compound & symmetry & system & theory & remark & result & lab value \\
\hline
ordered TiTe0.25Se0.75 & P-6m2 & using the Ti4TeS3 cell parameters & DFT-r2SCAN & - & density of states within about 0.2 eV of the Fermi energy 0.521 states/eV per atom & - \\
Cd2HgTe3 & C222 & +3% equibiaxial strain in (001), other strain components zero & PET-OMAD-S (machine-learned potential) & - & ΔE vs. the undeformed cell 15.27 meV atom⁻¹; mean biaxial stress (tension positive) 2.231 GPa & - \\
Ga3AlO6 & Cm & +2% uniaxial strain along [010] & GFN1-xTB (tight binding) & - & ΔE vs. the undeformed cell 1.776 meV atom⁻¹; longitudinal stress in uniaxial tension (+) or compression (−) 2.499 GPa & - \\
Cu2Al2SbPCl2 & C2 & -1.6% equibiaxial strain in (100) & DFT-HSE06 & - & computed lowest direct band-gap energy E_dir 2.237 eV & - \\
Sn4SSe2Te & Pm & using the Ge4SSe2Te cell parameters & rev-vdW-DF2 & - & average distance from each atom to its closest neighbor 2.718 Å; mean Sn-site bond distance (CN = 3) 2.767 Å & - \\
InGaAlP3 & P3m1 & -2.25% strain along the [1-100] axis, no transverse cell relaxation & PET-OMAD-S (machine-learned potential) & - & ΔE vs. the undeformed cell 4.617 meV atom⁻¹; longitudinal stress in uniaxial tension (+) or compression (−) -3.022 GPa & - \\
Li6CdIn5 & P3m1 & - & DFT-PBEsol & - & ΔH_f -0.33 eV atom⁻¹ & - \\
ordered Mg0.5Cd0.5S & I-42d & - & DFT-PBEsol & - & shear modulus (VRH average) 17.65 GPa; Hill-averaged Young's modulus 48.18 GPa; c11 71.88 GPa; c12 52.88 GPa; c13 53.35 GPa & - \\
B2 cesium bromide & - & external pressure of 2 GPa & DFT (LDA) & doubtful & orientationally averaged effective hole mass (harmonic average) 0.931 m₀ & - \\
NaScTi2O6 & I-42m & - & SevenNet-l3i5 (machine-learned potential) & without LO-TO splitting & maximum zone-center phonon frequency (no LO-TO splitting) 805 cm⁻¹ & - \\
HfO2 (hafnium dioxide) & P4_2/nmc & sheared by +1.5% between the [100] and [001] axes & PET-OMAD-S (machine-learned potential) & without LO-TO splitting & maximum zone-center phonon frequency (no LO-TO splitting) 655 cm⁻¹ & unstrained HfO2 (monoclinic, P21/c): highest zone-centre phonon 774 cm⁻¹ (highest Raman-active mode, Raman spectroscopy) \\
AgLiSO4 & P6_3 & - & DFT-PBE & - & lowest Γ-point phonon frequency excluding acoustic modes (imaginary reported as negative) -101.6 cm⁻¹; ⟨ε_∞⟩ 2.816; n_avg (long-wavelength limit, mean over directions) 1.678; linear birefringence (e-ray index minus o-ray index) 0.022 & - \\